Calculated properties

Mg3Ti2O5 (I4/mmm) by DFT (r2SCAN) (remark: the magnetic order is undecided) -> net magnetic moment μ 0.04 Bohr magnetons per atom
CsAuH2 (P4/mmm) by DFT (r2SCAN) -> net magnetic moment μ 0.00 Bohr magnetons per atom
tetragonal AgI (P4/nmm) by r2SCAN+rVV10 -> net magnetic moment μ 0.00 Bohr magnetons per atom
CsHf2P3 (P-3m1) by r2SCAN+rVV10 -> net magnetic moment μ 0.00 Bohr magnetons per atom
SmCu2Si2 (I4/mmm) by DFT-PBEsol (remark: 4f moments left out) -> net magnetic moment μ 0.00 Bohr magnetons per atom
Cd3GeO5 (P4/nmm) by r2SCAN+rVV10 -> net magnetic moment μ 0.00 Bohr magnetons per atom
KCa(N3)3 (R-3m) by hybrid DFT (HSE06) -> net magnetic moment μ 0.00 Bohr magnetons per atom
CuAl2-type Zr2Rh by DFT-PBE -> net magnetic moment μ 0.00 Bohr magnetons per atom
CsCl3 (Pnma) by r2SCAN+rVV10 -> net magnetic moment μ 0.00 Bohr magnetons per atom
Y3SbAs2 (P-3m1) by r2SCAN+rVV10 -> net magnetic moment μ 0.00 Bohr magnetons per atom
KCl3 (P-3c1) by r2SCAN+rVV10 -> net magnetic moment μ 0.00 Bohr magnetons per atom
SrCa3O4 (R-3m) by DFT (r2SCAN) -> net magnetic moment μ 0.00 Bohr magnetons per atom
Cs2Mg2Mo3O12 (P213) by DFT (r2SCAN) -> net magnetic moment μ 0.00 Bohr magnetons per atom
ThSi2PoO8 (I-4m2) by DFT (r2SCAN) -> net magnetic moment μ 0.00 Bohr magnetons per atom
TbCoGe3 (Cmmm) by DFT (r2SCAN) (remark: 4f moments left out) -> net magnetic moment μ 0.00 Bohr magnetons per atom
LiNb2Se4 (P-3m1) by DFT (r2SCAN) -> net magnetic moment μ 0.00 Bohr magnetons per atom
cubic titanium pyrophosphate (Pa-3) by DFT (r2SCAN) -> net magnetic moment μ 0.00 Bohr magnetons per atom
Cs3Rh6Pb10 (R-3m) by DFT-PBE -> net magnetic moment μ 0.00 Bohr magnetons per atom
Heusler Ru2VGa by r2SCAN+rVV10 -> net magnetic moment μ 0.00 Bohr magnetons per atom
TlAc2I2 (P-3m1) by rev-vdW-DF2 -> net magnetic moment μ 0.00 Bohr magnetons per atom
UOsB4 (Cmmm) by DFT (r2SCAN) -> net magnetic moment μ 0.00 Bohr magnetons per atom
Na3NiH5 (Cmcm) by DFT (r2SCAN) -> net magnetic moment μ 0.00 Bohr magnetons per atom
PmIr3Si2 (Imma) by DFT (r2SCAN) (remark: 4f moments left out) -> net magnetic moment μ 0.00 Bohr magnetons per atom
Ba2InO3Cl (P4/nmm) by DFT (r2SCAN) -> net magnetic moment μ 0.00 Bohr magnetons per atom